formula  space group  functional  remark  formation energy per atom [eV atom⁻¹]
Pd$_{13}$Si$_{2}$  P$\bar{1}$  WC  doubtful: it includes the strain energy of another functional's geometry  -0.3
TaNb$_{2}$Ge$_{6}$  C222  PBEsol  -  -0.4
CuGa$_{3}$Ge  P3$_{1}$21  HSE06  doubtful: it includes the strain energy of another functional's geometry  0.0
Ga5PAs2Sb2  Cm  r2SCAN  -  -0.3
Mn$_{4}$Ru$_{8}$Sb$_{3}$As  Pm$\bar{3}$m  MACE-MPA-0 (machine-learned potential)  -  -0.1
Y$_{2}$ZrSb$_{3}$  I4/mmm  HSE06  doubtful: it includes the strain energy of another functional's geometry  -1.1
In$_{2}$Ga$_{4}$PAs$_{5}$  P3m1  HSE06  -  -0.4
Al$_{3}$Ga$_{2}$NP$_{4}$  P1  MACE-MPA-0+D3(BJ) (machine-learned potential)  -  -0.6
Li$_{4}$V$_{4}$Os$_{4}$SnPb$_{3}$  P$\bar{4}$3m  LDA  doubtful: it includes the strain energy of another functional's geometry  0.1
CdSnAsP  I2$_{1}$2$_{1}$2$_{1}$  HSE06  doubtful: it includes the strain energy of another functional's geometry  -0.1
Zr$_{3}$NiCu$_{2}$Al$_{3}$  P$\bar{6}$2m  PBEsol  -  -0.5
Ta$_{3}$TiRu$_{2}$Rh$_{2}$Co$_{4}$Al$_{4}$  Fmm2  SCAN+rVV10  doubtful: it includes the strain energy of another functional's geometry  -0.8